- Na2Pd(SeO3)2 (C2/m): r²SCAN electron density-of-states effective mass 5.0 m0, effective DOS Nc (T = 300 K) 2.8e+20 per cm³, energy separation to the next conduction band 1.97 eV, mh* 9.9 m0, hole DOS mass mdh 20 m0, valence band effective density of states Nv at 300 K 2.2e+21 per cm³
- orthorhombic FeInO3 (Pnma, orthorhombic): r2SCAN+U electron density-of-states effective mass 0.31 m0, effective DOS Nc (T = 300 K) 4.3e+18 per cm³, energy distance to the next-lowest conduction band with the same spin orientation 0.39 eV, mh* 1.3 m0, hole DOS mass mdh 2.3 m0, valence band effective density of states Nv at 300 K 8.7e+19 per cm³
- tetragonal Tl2MgGeSe4 (I-42m, tetragonal): r2SCAN+rVV10 electron density-of-states effective mass 0.39 m0, effective DOS Nc (T = 300 K) 6e+18 per cm³, energy separation to the next conduction band 1.22 eV, mh* 0.57 m0, hole DOS mass mdh 1.0 m0, valence band effective density of states Nv at 300 K 2.7e+19 per cm³
- cubic Fr2NaPuI6 (Fm-3m, cubic): r2SCAN+rVV10 electron density-of-states effective mass 12 m0, effective DOS Nc (T = 300 K) 9.8e+20 per cm³, energy distance to the next-lowest conduction band with the same spin orientation 0.07 eV, hole DOS mass mdh 20 m0, valence band effective density of states Nv at 300 K 2.3e+21 per cm³, spacing between the uppermost valence band and the next one of like spin 0.04 eV
- NdDy3S6 (P21/m): r²SCAN electron density-of-states effective mass 0.84 m0, effective DOS Nc (T = 300 K) 1.9e+19 per cm³, energy separation to the next conduction band 0.60 eV, mh* 0.74 m0, hole DOS mass mdh 0.99 m0, valence band effective density of states Nv at 300 K 2.5e+19 per cm³
- triclinic Li4Ge3SiO10 (P1, triclinic): r²SCAN electron density-of-states effective mass 0.57 m0, effective DOS Nc (T = 300 K) 1.1e+19 per cm³, energy separation to the next conduction band 1.98 eV, mh* 10 m0, hole DOS mass mdh 10 m0, valence band effective density of states Nv at 300 K 8e+20 per cm³
- orthorhombic antimony sulfobromide (Pnma, orthorhombic): r2SCAN+rVV10 electron density-of-states effective mass 1.5 m0, effective DOS Nc (T = 300 K) 4.6e+19 per cm³, energy separation to the next conduction band 0.00 eV, mh* 1.1 m0, hole DOS mass mdh 1.5 m0, valence band effective density of states Nv at 300 K 4.6e+19 per cm³
- monoclinic K2Cd2PoO6 (C2/m, monoclinic): r²SCAN electron density-of-states effective mass 0.52 m0, effective DOS Nc (T = 300 K) 9.4e+18 per cm³, energy separation to the next conduction band 3.12 eV, mh* 6.3 m0, hole DOS mass mdh 11 m0, valence band effective density of states Nv at 300 K 9.6e+20 per cm³
- orthorhombic CaRuO4 (Pbcn, orthorhombic): r²SCAN electron density-of-states effective mass 8.5 m0, effective DOS Nc (T = 300 K) 6.2e+20 per cm³, energy distance to the next-lowest conduction band with the same spin orientation 0.00 eV, mh* 4.8 m0, hole DOS mass mdh 6.5 m0, valence band effective density of states Nv at 300 K 4.2e+20 per cm³
- KPb2Br5 (I4/mcm): r2SCAN+rVV10 electron density-of-states effective mass 0.97 m0, effective DOS Nc (T = 300 K) 2.4e+19 per cm³, energy separation to the next conduction band 0.26 eV, mh* 2.2 m0, hole DOS mass mdh 6.0 m0, valence band effective density of states Nv at 300 K 3.7e+20 per cm³
- Na4CeDy3S8 (R-3m): r²SCAN electron density-of-states effective mass 0.79 m0, effective DOS Nc (T = 300 K) 1.8e+19 per cm³, energy distance to the next-lowest conduction band with the same spin orientation 0.00 eV, energy offset to the CBM of the other spin channel 0.05 eV, hole DOS mass mdh 18 m0, valence band effective density of states Nv at 300 K 2e+21 per cm³
- trigonal SrPbMnBr6 (P-31c, trigonal): r2SCAN+U+rVV10 electron density-of-states effective mass 1.1 m0, effective DOS Nc (T = 300 K) 2.8e+19 per cm³, energy distance to the next-lowest conduction band with the same spin orientation 0.27 eV, mh* 3.7 m0, hole DOS mass mdh 4.5 m0, valence band effective density of states Nv at 300 K 2.4e+20 per cm³